Simulation summary

1. splitting of chemisorbed Al(C2H5)3Cl into adsorbed Al(C2H5)3 and a chlorine adatom on Al-terminated Al3Ta(110): harmonic transition-state theory on RPBE//rev-vdW-DF2 (remark: the barrier may be too low, as DFT didn't follow the whole path) base-10 logarithm of the forward reaction rate constant in s⁻¹ at 200 °C 9.0, base-10 logarithm of the forward reaction rate constant in s⁻¹ at 300 °C 9.8, base-10 logarithm of the forward reaction rate constant in s⁻¹ at 400 °C 10.3, base-10 logarithm of the per-site reverse rate constant in s⁻¹ at 300 °C and unit coverages 11.7
2. CH3C(CH2)NC(CH3)NC(CH2)CH2* → CH3C(CH)NC(CH3)NC(CH2)CH2* + H* on Cu(111): harmonic transition-state theory on optB88-vdW//rev-vdW-DF2 (remark: the same calculation in rev-vdW-DF2 missed its lab check on barriers) base-10 logarithm of the forward reaction rate constant in s⁻¹ at 200 °C 0.9, base-10 logarithm of the forward reaction rate constant in s⁻¹ at 300 °C 3.0, base-10 logarithm of the forward reaction rate constant in s⁻¹ at 400 °C 4.5, base-10 logarithm of the per-site reverse rate constant in s⁻¹ at 300 °C and unit coverages 6.9
3. CH3C(CH2)NCCH2(ads) → CH3C(CH2)N(ads) + CH2C(ads) on NiSi2(111) with Si termination: harmonic transition-state theory on optB88-vdW//rev-vdW-DF2 (remark: the same calculation in rev-vdW-DF2 missed its lab check on barriers) base-10 logarithm of the forward reaction rate constant in s⁻¹ at 200 °C 1.7, base-10 logarithm of the forward reaction rate constant in s⁻¹ at 300 °C 3.6, base-10 logarithm of the forward reaction rate constant in s⁻¹ at 400 °C 5.0, base-10 logarithm of the per-site reverse rate constant in s⁻¹ at 300 °C and unit coverages 5.2, log10 of the reactive sticking coefficient at 300 °C 0.0
4. CH2NH2* dissociation into CH2* and NH2* on Ru(10-11): harmonic transition-state theory on optB88-vdW//rev-vdW-DF2 (remark: the same calculation in rev-vdW-DF2 missed its lab check on barriers) base-10 logarithm of the forward reaction rate constant in s⁻¹ at 200 °C 2.9, base-10 logarithm of the forward reaction rate constant in s⁻¹ at 300 °C 4.8, base-10 logarithm of the forward reaction rate constant in s⁻¹ at 400 °C 6.2, base-10 logarithm of the per-site reverse rate constant in s⁻¹ at 300 °C and unit coverages -2.3
5. OH(ads) → H(ads) + O(ads) on Rh(211) with 7.5 O atoms per nm² preadsorbed, cell cross-section 1.07 nm^2: harmonic transition-state theory on rev-vdW-DF2 (remark: this method missed its lab check on clean surfaces' barriers) base-10 logarithm of the forward reaction rate constant in s⁻¹ at 200 °C 2.1, base-10 logarithm of the forward reaction rate constant in s⁻¹ at 300 °C 4.0, base-10 logarithm of the forward reaction rate constant in s⁻¹ at 400 °C 5.4, base-10 logarithm of the per-site reverse rate constant in s⁻¹ at 300 °C and unit coverages 11.0
6. reaction Al(acac)I2* → Al(acac)I* + I* on Al-terminated θ-CuAl2(001), acac: acetylacetonate: harmonic transition-state theory on rev-vdW-DF2 (remark: this method missed its lab check on barriers; an adsorbate has partly split) base-10 logarithm of the forward reaction rate constant in s⁻¹ at 200 °C 11.3, base-10 logarithm of the forward reaction rate constant in s⁻¹ at 300 °C 11.5, base-10 logarithm of the forward reaction rate constant in s⁻¹ at 400 °C 11.6
7. CH3I(ads) → CH3(ads) + I(ads) on Si-terminated tetragonal WSi2(112): harmonic transition-state theory on r2SCAN+rVV10//rev-vdW-DF2 (remark: the same calculation in rev-vdW-DF2 missed its lab check on barriers) base-10 logarithm of the forward reaction rate constant in s⁻¹ at 200 °C 7.5, base-10 logarithm of the forward reaction rate constant in s⁻¹ at 300 °C 8.3, base-10 logarithm of the forward reaction rate constant in s⁻¹ at 400 °C 8.8, base-10 logarithm of the per-site reverse rate constant in s⁻¹ at 300 °C and unit coverages -12.1, log10 of the reactive sticking coefficient at 300 °C -1.7
8. Mo(CH2CHCH2)(CO)* dissociation into Mo(CO)* and CH2CHCH2* on Mo(111): harmonic transition-state theory on RPBE//rev-vdW-DF2 (remark: the saddle has no imaginary mode on a rigid slab; DFT didn't follow the whole path) base-10 logarithm of the forward reaction rate constant in s⁻¹ at 200 °C 5.0, base-10 logarithm of the forward reaction rate constant in s⁻¹ at 300 °C 6.4, base-10 logarithm of the forward reaction rate constant in s⁻¹ at 400 °C 7.5, base-10 logarithm of the per-site reverse rate constant in s⁻¹ at 300 °C and unit coverages 9.1
9. the reaction Ir(cod)(Cp)* → Ir(cyclo[CCHCHCHCH])(cod)* + H* on Ir(111), cod: 1,5-cyclooctadiene: harmonic transition-state theory on RPBE//rev-vdW-DF2 (remark: the barrier may be too low, as DFT didn't follow the whole path; the reactant is unbound in this method, so this means little) base-10 logarithm of the forward reaction rate constant in s⁻¹ at 200 °C 12.5, base-10 logarithm of the forward reaction rate constant in s⁻¹ at 300 °C 12.5, base-10 logarithm of the forward reaction rate constant in s⁻¹ at 400 °C 12.6
10. CH3CH(CH2)CH3 transfer from Al(CH3CH(CH2)CH3)3Cl* to the Al/Ir-terminated IrAl(110) surface to give Al(CH3CH(CH2)CH3)2Cl* and CH3CH(CH2)CH3*: harmonic transition-state theory on RPBE//rev-vdW-DF2 (remark: a bond is so stretched that an adsorbate may be little more than its pieces; the path may not begin at the reactant's pose; DFT didn't follow the whole path) base-10 logarithm of the forward reaction rate constant in s⁻¹ at 200 °C 10.3, base-10 logarithm of the forward reaction rate constant in s⁻¹ at 300 °C 10.8, base-10 logarithm of the forward reaction rate constant in s⁻¹ at 400 °C 11.1
11. *Al(CH3CH(CH2)CH3)3Cl + *Rh(PF3)2 → *Al(CH3CH(CH2)CH3)2Cl + *Rh(CH3CH(CH2)CH3)(PF3)2 over RhAl(110) (Al/Rh-terminated): harmonic transition-state theory on r2SCAN+rVV10//rev-vdW-DF2 (remark: the same calculation in rev-vdW-DF2 missed its lab check on barriers) log10 of the forward reaction rate per site in s⁻¹ at unit coverages and 200 °C -0.6, log10 of the forward reaction rate per site in s⁻¹ at unit coverages and 300 °C 1.7, log10 of the forward reaction rate per site in s⁻¹ at unit coverages and 400 °C 3.4
12. the reaction MoO(OH)* + H* → MoO* + H2O* on Mo/N-terminated β-Mo2N(001): harmonic transition-state theory on rev-vdW-DF2 (remark: this method missed its lab check on barriers; the program warned about an electronic state; the saddle is only one stage's, and another may be higher; DFT didn't follow the whole path) log10 of the forward reaction rate per site in s⁻¹ at unit coverages and 200 °C -11.4, log10 of the forward reaction rate per site in s⁻¹ at unit coverages and 300 °C -7.1, log10 of the forward reaction rate per site in s⁻¹ at unit coverages and 400 °C -4.1, base-10 logarithm of the per-site reverse rate constant in s⁻¹ at 300 °C and unit coverages 10.8
13. the reaction cyclo[CH(CH2CH3)CH2CH2CH2CH2]* → cyclo[C(CH2CH3)CH2CH2CH2CH2]* + H* on Ru/Si-terminated CsCl-type RuSi(110): harmonic transition-state theory on r2SCAN+rVV10//rev-vdW-DF2 (remark: the same calculation in rev-vdW-DF2 missed its lab check on barriers) base-10 logarithm of the forward reaction rate constant in s⁻¹ at 200 °C -1.9, base-10 logarithm of the forward reaction rate constant in s⁻¹ at 300 °C 0.6, base-10 logarithm of the forward reaction rate constant in s⁻¹ at 400 °C 2.3, base-10 logarithm of the per-site reverse rate constant in s⁻¹ at 300 °C and unit coverages 6.8, log10 of the reactive sticking coefficient at 300 °C -9.0
14. the reaction AlH(CH3)I* → Al(CH3)I* + H* on Al-terminated γ-TiAl(110): harmonic transition-state theory on optB88-vdW//rev-vdW-DF2 (remark: the same calculation in rev-vdW-DF2 missed its lab check on barriers; the saddle has no imaginary mode on a rigid slab; the saddle is mainly another motion than the bond's breaking) base-10 logarithm of the forward reaction rate constant in s⁻¹ at 200 °C 12.0, base-10 logarithm of the forward reaction rate constant in s⁻¹ at 300 °C 12.1, base-10 logarithm of the forward reaction rate constant in s⁻¹ at 400 °C 12.2, base-10 logarithm of the per-site reverse rate constant in s⁻¹ at 300 °C and unit coverages 8.0, log10 of the reactive sticking coefficient at 300 °C 0.0
15. SiH2N(C(CH3)(NCH3))(CH3)* → SiHN(C(CH3)(NCH3))(CH3)* + H* on the Ni(111) surface: harmonic transition-state theory on r2SCAN+rVV10//rev-vdW-DF2 (remark: the same calculation in rev-vdW-DF2 missed its lab check on barriers) base-10 logarithm of the forward reaction rate constant in s⁻¹ at 200 °C 12.1, base-10 logarithm of the forward reaction rate constant in s⁻¹ at 300 °C 12.2, base-10 logarithm of the forward reaction rate constant in s⁻¹ at 400 °C 12.2, base-10 logarithm of the per-site reverse rate constant in s⁻¹ at 300 °C and unit coverages 10.1
16. reaction Mo(Cp)* → Mo* + (Cp)* on Si-terminated Mo3Si(110): harmonic transition-state theory on optB88-vdW//rev-vdW-DF2 (remark: the same calculation in rev-vdW-DF2 missed its lab check on barriers) base-10 logarithm of the forward reaction rate constant in s⁻¹ at 200 °C -12.9, base-10 logarithm of the forward reaction rate constant in s⁻¹ at 300 °C -8.4, base-10 logarithm of the forward reaction rate constant in s⁻¹ at 400 °C -5.2, base-10 logarithm of the per-site reverse rate constant in s⁻¹ at 300 °C and unit coverages 9.5